First-principles data

compound; symmetry; theory; remark; result
Y8PSe4S3; #166; r²SCAN; -; "real part of the relative permittivity at 633 nm -5.6; imaginary relative permittivity (2nk) at 633 nm 5.0"
Ho3NSe3; #15; r²SCAN; 4f levels left out; calculated smallest direct band-gap energy Eg,dir 1.92 eV
ReTeSeCl4; #82; r2SCAN+rVV10; -; calculated band gap 2.5 eV
BaAg2Au9; #166; r²SCAN; -; "nearest-neighbour Au–Au distance 2.71 Å; shortest Ag–Au bond length 3.00 Å; shortest Ba–Au bond length 3.25 Å"